Within PBEsol, ordered Ag3In0.5Al0.5 (P4/mmm, tetragonal) is found to have a density of states within about 0.4 eV of the Fermi energy of 0.309 states/eV per atom.
Substitutional vanadium on the Nb site in TaNbC (P3m1, trigonal) (x_V = 16.7%) was studied in MVS, where its density of states within about 0.4 eV of the Fermi energy equals 0.290 states/eV per atom.
Substitutional Mg on the Ag site in Sc4Ag2CuAl (R-3m, rhombohedral) (substituted fraction x = 1/8) was studied in HSE06, where its density of states within about 0.4 eV of the Fermi energy equals 0.562 states/eV per atom.
Mg substituting for V in V2AlC MAX phase (P63/mmc) (1 in 16) was studied in HSEsol, where its density of states within about 0.4 eV of the Fermi energy equals 0.355 states/eV per atom.